First-principles data

Formula & Method & Remark & Result \\
\hline
PtGe$_2$(101) on top of InAs(110) & r²SCAN+rVV10 & this method failed a lab check: work of separation & work of separation 1.30 J/m² \\
La$_2$SiO$_5$(10$\bar{1}$)/Nd$_2$O$_2$Se(01$\bar{1}$1) stack & r²SCAN+rVV10 with HSE06 band edges & 4f levels left out & valence offset (film less substrate) -1.93 eV; conduction offset (film less substrate) 1.33 eV \\
La$_4$O$_4$Se$_3$(110)/AgSbF$_6$(110) stack & r²SCAN+rVV10 with HSE06 band edges & - & valence offset (film less substrate) 3.10 eV; conduction offset (film less substrate) 2.00 eV \\
BaNiO3(10-10) grown on Al4C3(0001) & r²SCAN+rVV10 & - & work of separation 0.71 J/m²; shortest distance across 1.90 Å; interface dipole -1.11 eV \\
crystalline WAlN$_2$/a-HfO$_2$, with 7 interfacial O atoms per nm² & r2SCAN meta-GGA & a learned potential made the glass & work function of the parted electrode 6.135 eV \\
SiGe(110)/IrGa interface & r²SCAN with HSE06 band edges & this method failed its lab check & electron barrier 0.80 eV; hole barrier 0.24 eV \\
TaIr3(111) contact on BaNiO3(10-10) & r²SCAN+rVV10 with HSE06 band edges & this method failed a lab check: a barrier's change between two metals on one substrate & electron barrier 0.76 eV; hole barrier 2.43 eV \\
Ge(111)/ZrSi$_2$ interface & r2SCAN meta-GGA & - & interface energy 0.73 J/m² \\
TiAl(101)/Si-terminated caesium chloride-type RuSi(111) stack & r²SCAN+rVV10 & - & spacing 1.94 Å \\
Ta$_2$B(101) on top of TiO$_2$(100) (P4$_2$/mnm) & r²SCAN+rVV10 & this method failed a lab check: work of separation & work of separation 2.43 J/m² \\
Sc(0001)/Mg-terminated cubic perovskite-type KMgF$_3$(001) stack & r²SCAN+rVV10 & - & spacing 2.36 Å \\
Ti$_3$Mo/a-ZrO$_2$ & r2SCAN meta-GGA & a learned potential made the glass; this method failed a lab check: effective work function on HfO₂ & effective work function 3.773 eV \\
a-Ta$_{0.8}$Ba$_{0.2}$O$_{2.2}$ on top of 4H-SiC & r²SCAN with hybrid band edges & a learned potential made the glass & hole barrier 2.239 eV \\
Cr(110)/1L-HfSe$_2$ & r²SCAN+rVV10 with HSE06 band edges & the sheet didn't stay whole; this method failed a lab check: a barrier's change between two contacts, against spectra & electron barrier 0.516 eV; hole barrier 0.62 eV \\
a-Si$_{0.8}$Zr$_{0.2}$O$_{1.45}$N$_{0.36}$ on top of GaN & r2SCAN meta-GGA & a learned potential made the glass & insulator density 2.902 g/cm³; insulator's optical permittivity 2.856 \\
Cs$_2$Se$_3$(010)/GaAs(100) stack & r²SCAN+rVV10 with HSE06 band edges & - & valence offset (film less substrate) -0.84 eV; conduction offset (film less substrate) -0.51 eV \\